Calculations on calcium zirconium oxide in I4/mcm with HSE06 hybrid DFT yield a calculated smallest valence-to-conduction band gap at the same k-point of 5.428 eV.

With DFT-LDA, we obtain for LaLuAl2O6 in P-3m1 (at 20 GPa) a calculated smallest valence-to-conduction band gap at the same k-point of 4.107 eV.

Calculations on ordered AlP₀.₂Sb₀.₈ in R3m (+1.5% biaxial strain in the (0001) plane) with r²SCAN+rVV10 yield a calculated smallest valence-to-conduction band gap at the same k-point of 0.592 eV.

Calculations on ScRbO₂ in R3̄m with PBEsol0 yield a calculated smallest valence-to-conduction band gap at the same k-point of 5.993 eV.

With TPSSh, we obtain for InCuSc₂O₅ in P3m1 (remark: doubtful: the run may have ended in a false, metastable or unconverged electronic or spin state) a calculated smallest valence-to-conduction band gap at the same k-point of 0.268 eV.

With RS-DDH, we obtain for C₉Cl₅N in P1̄ (remark: doubtful: the k-mesh, or the interpolation on it, may be too coarse) a calculated smallest valence-to-conduction band gap at the same k-point of 4.639 eV.

Calculations on C₂H₇N₃Se₂ in P1̄ with r²SCAN+rVV10 yield a calculated smallest valence-to-conduction band gap at the same k-point of 1.231 eV.

With N12-SX, we obtain for Al₄In₂P₃Sb₃ in P4̄m2 (on the lattice of Ga2Al4P3Sb3) a calculated smallest valence-to-conduction band gap at the same k-point of 1.189 eV.